Formula  Symmetry  Case  Functional  Remark  Result
As2O2Te  I4/mmm  -  r2SCAN+rVV10  -  E_f -0.4 eV per atom
Sc7TaW12O48  P1  -  r²SCAN  -  E_f -2.7 eV per atom
Ag8Hg3AuGe4Te8S8  P1  -  r2SCAN+rVV10  -  E_f -0.1 eV per atom
Hg8Cd7PdO16  C2/m  -  PBEsol  the magnetic order is undecided  max. atomic moment 0.23 μ_B; μ_0M 0.01 T; absolute value of the spin polarization at E_F 54 %; energy by which FM order is favored over the best competing order 0.0 meV per magnetic atom
Mn2FeRh  F-43m  -  r²SCAN  -  total magnetic moment per atom 0.7 μB/atom
gallium monoselenide  I4/mcm  -  r2SCAN+rVV10  -  total magnetic moment per atom 0.0 μB/atom
CuAu-ordered InAlAs2  P-4m2  -  r²SCAN  -  bulk modulus K 66 GPa
MnVSe3  P21/m  -  r²SCAN  -  density ρ 5.57 g cm⁻³; cohesive energy per atom 3.96 eV per atom
Ba2Sc2Ge2O  I4/mmm  -  HSE06  -  calculated band-gap energy 0.0 eV
magnesium chromate(VI)  Cmcm  -  r2SCAN+U  -  calculated band-gap energy 2.7 eV
La3Ni2Cu3  Cmcm  O_i  r²SCAN  -  O binding energy (one added atom) 4.88 eV; relaxation volume of one O interstitial 2.3 Å^3; difference in total cell magnetic moment (with minus without one interstitial O atom) 0.00 μ_B
MoO3-II  P21/m  -  r2SCAN+rVV10  -  total magnetic moment per atom 0.0 μB/atom
Ta7Mo5(120) slab  Cmmm  -  r²SCAN  -  surface energy per unit area 3.0 J m-2
Ba2Mg3In5  P-4m2  -  r²SCAN  -  bulk modulus K 38 GPa
LaAsO4  P21/c  -  r2SCAN+rVV10  -  total magnetic moment per atom 0.0 μB/atom
monoclinic calcium pyroniobate  -  Si_Nb  the study of a defect in HSE06 (with r2SCAN's lattice and size correction)  -  donor ionisation energy E_C − E_D calculated with HSE06 2.74 eV; acceptor transition level of the defect above the valence band maximum (HSE06) 1.99 eV; distance of the deepest charge transition level from the closer band edge, calculated with HSE06 1.99 eV
CaB2C2  I4/mcm  -  HSE06  -  E_f -0.4 eV per atom
Ca3Al2P4  C2/c  face: (1 0 -1), atoms: as cut  a search for surface states (r2SCAN)  -  calculated energy range of the band gap covered by surface states 0.57 eV; calculated extent of occupied surface states into the band gap 0.00 eV; calculated extent of unoccupied surface states into the band gap 0.57 eV
lutetium vanadate(110) slab  C2/m  -  HSE06, as a correction to r2SCAN  -  HSE06 electron affinity 2.85 eV; ionization energy I from DFT-HSE06 7.67 eV
Pb27Sn8MoTe36  Pmm2  -  r2SCAN+rVV10  -  volume per atom 33 A^3/atom
FeB-type hafnium monoboride  Pnma  element: B, temperature: 1200, vacancies: 2  PET-MAD, by classical dynamics  an upper limit  log10 of the B tracer diffusion coefficient (or its upper bound) at 1200 K with 2% B vacancies, from MD with a universal interatomic potential -8.05 cm²/s
BiMg2O4  P2221  -  HSE06  -  calculated band-gap energy 1.4 eV
ZnMnGeO4  Pnma  -  HSE06, of the electrons alone, at long wavelengths  -  refractive index 1.872; refractive index anisotropy (Δn) 0.079
Mn3Ga2O8  C2/m  -  r2SCAN+U+rVV10  -  calculated smallest direct band-gap energy E_g,dir 0.95 eV